First-principles data

Crystal  Symmetry  System  Functional  Remark  Result
MgO  Fm-3m  Na on Mg's site next to Sc on Mg's site, charge 0, atom: Na with 6 O at 2.19 to 2.24 Å, part of the defect  PBEsol ΔSCF on r2SCAN geometries  such values missed their lab check, which had only other elements  core-level Na 1s binding-energy shift (relative to Na on Mg's site at charge -1) 0.50 eV
ZnTe (F-43m) with Li on 3.12% of the Zn sites (5.6×10²⁰ cm⁻³)  -  periodic array of neutral dopants, at the undoped r2SCAN+rVV10 lattice, no spin-orbit coupling  TASK on r2SCAN geometries  the same calculation in HSE06 missed its lab check  rise of the absorption edge 0.289 eV; optical effective mass of the holes 0.535 m_e; unscreened plasma energy 1.20 eV
SiO2(101) (α-cristobalite, 4.9 single silanols/nm²)  -  band of the bend of OH bonded to Si (mixed with the bend of OH bonded to Hf and Si; one mode per cell) at the reacting site after the step Hf-O-H* + Ti(OMe)4 → Hf-O-Ti(OMe)3* + MeOH (earlier: HfCl4 binds at O-H and loses Cl as HCl, then H2O replaces the grafted group's Cl with OH, releasing HCl (three times)), 1.6 nm² cell  r2SCAN+rVV10  the product may have lower forms  share of the named motion in the band 51 %
anatase TiO2  I41/amd  Co on Ti's site, net spin 4 μB at charge -1 and 3 μB at charge -2  r2SCAN meta-GGA  such energies were too low in their lab check  vertical photoionization energy (electron release from charge -2) 1.34 eV
bare Si(100) in the p(2×2) buckled-dimer reconstruction  -  N atom (bonded to C and Ta) of intact adsorbed Ta(NtBu)(NEt2)3, coverage 0.42 per nm²  r2SCAN on r2SCAN+rVV10 geometries  at best metastable, as a reacted form is lower  Bader charge of N (ground state) -1.18 e; Bader charge of N (with the core hole, counting its charge) -1.10 e; adsorbate's gain of Bader electrons with the core hole (which overstates the charge transfer) 0.37
Sb substituting for Si near the interface of SiO2 on Si3N4  -  1.3 Å into the amorphous SiO2 from interface 2, at a site bonded to 1 N + 3 O  HSE06 hybrid DFT  one site in one model  net spin moment (charge state -1) 0.00 μB; length of the Sb atom's shortest bond, to O (charge state -1) 1.983 Å; intrinsic atomic orbital (IAO) charge of the Sb atom (charge state -1) 1.45 e
Cl adsorbed on free-standing single-layer GaTe  -  -  HSE06 hybrid DFT  such values missed their lab check  transition level above valence band (+1/0) 0.63 eV; transition level below conduction band (+1/0) 1.54 eV; transition level relative to the vacuum level (+1/0) -5.10 eV; transition level above valence band (0/-1) 1.16 eV; transition level below conduction band (0/-1) 1.01 eV; transition level relative to the vacuum level (0/-1) -4.57 eV
a-SiO2 on a-InGaZnO4 (model 2)  -  In atom (bonded to 1 N at 2.10 Å and 4 O at 2.14 to 2.18 Å; bonded to the added N; 0.1 Å into the amorphous InGaZnO4 from the interface) at an O vacancy with added N (charge 0; spin moment 1 μB; 1.8 Å into the amorphous SiO2 from the interface) in a stack  r2SCAN ΔSCF on HSE06 geometries  atoms' shifts narrowly missed their lab check; one small model of the interface; the mean of any spin-split line  core-level In 3d binding-energy shift (relative to the same atom without the defect) -0.20 eV